Computed values

| Formula | Symmetry | Method | Heat of formation [eV atom⁻¹] |
|---|---|---|---|
| Cu3 Te4 | P-3m1, trigonal | r²SCAN+rVV10 | 0.05 |